DFT results

| Crystal | Space group | System | Theory | Result | lab value |
|---|---|---|---|---|---|
| Zn2AuInSn2Te8 | P-4 | temperature: 600, bands: hse06, carriers: electrons, doping: 19 | phonons at Γ and the response to a field (r2SCAN) | static relative permittivity supplied to AMSET 13.6; ħω_po 17 meV | - |
| 4H-GaSe | - | - | r2SCAN+rVV10 | D_calc 5.03 g/cc; ΔE vs. competing phases -90 meV/atom; energy of cohesion 3.54 eV per atom | GaSe (phase not stated): density 5.03 g/cm³ (298 K) |